Calculated properties

Within LAK on r2SCAN geometries, a Ga atom (neighbours O at 1.84, 1.86, 1.87 and 1.87 Å; nearest metal Ga at 2.89 Å; 6.69 Å from the defect) at an O vacancy holding one H (charge 0; as H on metal; the missing O was bonded to 3 Ga; nearest metals Ga at 2.0 Å, Ga at 2.1 Å, Ga at 2.1 Å, Ga at 3.0 Å and Ga at 3.2 Å) in amorphous Ga2O3 (a-Ga2O3) (remark: a learned potential made the glass; this form is never the stable one in HSE06) is found to have a l = 0 component of the spin population in the atom's PAW augmentation sphere of 0.003 electrons, a l = 1 projected spin population in the atom's PAW augmentation sphere of 0.003 electrons and a l = 2 spin population in the atom's PAW augmentation sphere of 0.001 electrons. gaseous MoCp(CO) (name: carbonyl(cyclopentadienyl)molybdenum) was studied in G0W0@ωB97X-D3(BJ)//ωB97X-D3(BJ) (remark: not checked against measurements; a ground state's spin is unsure), where its ionization energy of occupied level 13, counted from the highest, degenerate levels grouped equals 14.0 eV, its ionization energy of occupied level 14, counted from the highest, degenerate levels grouped equals 17.1 eV, its ionization energy of occupied level 15, counted from the highest, degenerate levels grouped equals 17.7 eV, its ionization energy of occupied level 16, counted from the highest, degenerate levels grouped equals 18.2 eV, its ionization energy of occupied level 17, counted from the highest, degenerate levels grouped equals 22.7 eV and its ionization energy of occupied level 18, counted from the highest, degenerate levels grouped equals 26.9 eV.